Formula, Symmetry, Case, Theory, Remark, Result
CdNiPtTi, #119, -, GGA-PBEsol, -, mean atomic volume 14.7 A^3/atom
rhenium ditelluride, #205, -, GGA-PBEsol, -, mean density of states in a window of roughly ±0.4 eV centred on EF 1.023 states/eV per atom
C8H8OS2, #2, ε_biax = +0.5% in the (001) plane, r2SCAN+D3(BJ), -, unit-cell edge length a 6.779 Å; lattice parameter b 7.870 Å; lattice parameter c 8.073 Å; density 1.565 g/cc; mean nearest-neighbour (NN) spacing 1.213 Å; shortest C–X distance (X in the first shell) 1.088 Å
TiSc2C2, #12, -, MGGAC, -, mean density of states in a window of roughly ±0.2 eV centred on EF 0.202 states/eV per atom
Sn2TaS6, #148, -, r2SCAN+rVV10, -, mean atomic volume 22.7 A^3/atom
MnRhPt6, I4/mmm, -, PBEsol+DMFT, -, maximum PM-phase persistent d-shell moment 4.136 Bohr magnetons; largest instantaneous d-shell magnetic moment 4.222 Bohr magnetons
PdPtCoCu, #47, -, LDA, -, mean density of states in a window of roughly ±0.2 eV centred on EF 1.457 states/eV per atom; near-EF spin polarization -67.99 %; largest local magnetic moment (spin contribution) 1.817 Bohr magnetons
GdNiO2, P4/mmm, -, HISS, -, B0 173 GPa
Al11Ti5, #99, +3.6% uniaxial deformation along [110], r²SCAN, -, average strain perpendicular to the loading direction -0.662 %
Te2Se, #186, +3% uniaxial deformation along [0001], HSE06+D3, -, computed VBM–CBM gap 0.95 eV
Pd3Te2, #63, -, PET-OMat-S (machine-learned potential), -, enthalpy of formation -0.34 eV per atom
Al2Ni4Ir2C, #123, at the lattice parameters of Ir2Ni4In2C, SCAN+rVV10, -, computed VBM–CBM gap 0.00 eV
Bi4Cu2Mg2Ba3, #164, -, HSE, -, computed VBM–CBM gap 0.53 eV
In4Cu2Co, #166, -, SevenNet-0 (machine-learned potential), -, C11 67.91 GPa; C12 82.07 GPa; C13 67.66 GPa; C33 99.58 GPa; C44 -35.75 GPa
Pd3Ni3Co2, #10, +1% uniaxial deformation along [010], EAM (force field), -, mean atomic volume 12.7 A^3/atom
Pt2Ni3Co5, #38, -, r2SCAN+rVV10, -, total magnetic moment per atom 1.27 Bohr magnetons per atom
Sn2Nb5V, #115, -, TM, doubtful: it includes the strain energy of another functional's geometry, enthalpy of formation -0.26 eV per atom
HSbS2, C2/m, -, rev-vdW-DF2, -, mean atomic volume 20.9 A^3/atom
Ru3CoNiCu5, P4mm, at 8 GPa, r²SCAN, doubtful, mean atomic volume 11.8 A^3/atom
GaAlIn2Se4, #1, -, GGA-PBEsol, -, computed VBM–CBM gap 0.30 eV
Bi2AgS3Cl, #11, ε_biax = +1% in the (001) plane, GGA-PBEsol, -, average electron effective mass 0.31 m_e
GaAlCu2Se4, #82, -, HLE17, -, hole effective mass mh* harmonically averaged over directions 0.496 m_e; 50th-percentile optical transition energy 5.472 eV
SnNaSb, #186, at the lattice parameters of NaGeSb, r²SCAN, -, mean nearest-neighbour (NN) spacing 2.921 Å; mean bond length between the Sn site and its 3 nearest neighbours 2.803 Å
Mo6US8, #148, ε_biax = +1% in the (10-10) plane, GGA-PBEsol, doubtful: the result may have an error that comes from the set-up or the analysis, largest local magnetic moment (spin contribution) 1.998 Bohr magnetons